Computed values

crystal; symmetry; case; functional; remark; Zr-91 spin-dipolar hyperfine constant A_dip (A∥ = A_iso + 2A_dip) [MHz]
HfZrO4; Pc; Ga on Hf's site next to interstitial H, polar orthorhombic phase, Hf and Zr in alternate (001) planes, charge +1, spin 1/2, about C1 symmetry, nucleus: Zr with 7 O at 2.04 to 2.28 Å, 2.14 Å from the atom with the most spin; DD-PBE0 on HSE06 geometries; "a lower, rearranged state exists; the isotropic part lacks core polarization"; -0.36
AlN; -; O–Zr complex (O_N–Zr_Al), charge +1, spin 1/2, about Cs symmetry, nucleus: Zr with 4 N at 2.04 to 2.69 Å and 1 O at 2.20 Å, part of the defect and with the most spin; HSE06 hybrid DFT; "hardly checked against measurements for such a metal; the orbital term is left out, and may be large; the isotropic part lacks core polarization"; 21.1
zircon (ZrSiO4); -; oxygen–silicon divacancy (V_O–V_Si), charge -1, spin 1/2, about C1 symmetry, nucleus: Zr with 8 O at 2.07 to 2.28 Å, 2.07 Å from the atom with the most spin; PBEsol on HSE06 geometries; "this charge is never the stable one; the isotropic part lacks core polarization"; -3.18
monoclinic ZrO2; -; N–Ti complex (N_O–Ti_Zr), charge +2, spin 1/2, on the O site with 3 Zr at a mean 2.09 Å, about C1 symmetry, nucleus: Zr with 7 O at 2.02 to 2.29 Å, 3.07 Å from the atom with the most spin; r²SCAN on HSE06 geometries; "hardly checked against measurements for such a metal; the isotropic part lacks core polarization; in a test radical the isotropic part was over 25% off the all-electron value"; -3.08
β-Ga2O3; -; Zn–Zr complex (Zn_Ga–Zr_Ga), charge +1, spin 1/2, on the Ga site with 4 O at a mean 1.84 Å and the Ga site with 6 O at a mean 2.00 Å, about C1 symmetry, nucleus: Zr with 6 O at 1.97 to 2.21 Å, part of the defect, 4.67 Å from the atom with the most spin; DD-PBE0 on HSE06 geometries; the isotropic part lacks core polarization; -0.11